First-principles data

WC-type VN (10-11) surface by DFT (r2SCAN) -> surface formation energy 3.3 J m⁻²
AgMgGaTe3 (51-2) surface in Cm, monoclinic by DFT (r2SCAN) -> surface formation energy 0.3 J m⁻²
Sr2LaNbO6 (010) surface in P21/c, monoclinic by DFT (r2SCAN) -> surface formation energy 0.9 J m⁻²
CoGa (120) surface in P21, monoclinic by DFT (r2SCAN) -> surface formation energy 1.6 J m⁻²
Fe9Co7 (110) surface in Pm-3m, cubic by DFT (r2SCAN) -> surface formation energy 2.7 J m⁻²
Mn3Ir5 in Cmmm, (111) surface by DFT (r2SCAN) -> surface formation energy 2.6 J m⁻²
Nd2O3 in P-3m1, (0001) surface by r2SCAN+rVV10 -> surface formation energy 1.1 J m⁻²
BiGaS3 in P21/m, (101) surface by r2SCAN+rVV10 -> surface formation energy 0.2 J m⁻²
BaIn4Se7 (010) surface in Pmn21, orthorhombic by r2SCAN+rVV10 (remark: perhaps lowered by a distortion) -> surface formation energy 0.5 J m⁻²
calcium ferrite-type CaAl2O4 (001) surface by DFT (r2SCAN) -> surface formation energy 1.7 J m⁻²
Li7NbO6 (001) surface in P1, triclinic by DFT (r2SCAN) (remark: may be polar) -> surface formation energy 0.8 J m⁻²
YAlC (001) surface in Cmcm, orthorhombic by DFT (r2SCAN) -> surface formation energy 1.3 J m⁻²
BaY2O4 (410) surface in Pnma, orthorhombic by DFT (r2SCAN) -> surface formation energy 1.2 J m⁻²
Nb4V2Si5 (251) surface in Ibam, orthorhombic by DFT (r2SCAN) -> surface formation energy 2.4 J m⁻²
NbW2Mo8 (132) surface in C2/m, monoclinic by DFT (r2SCAN) -> surface formation energy 3.2 J m⁻²
Cu8In (2-1-12) surface in P-31m, trigonal by DFT (r2SCAN) -> surface formation energy 1.4 J m⁻²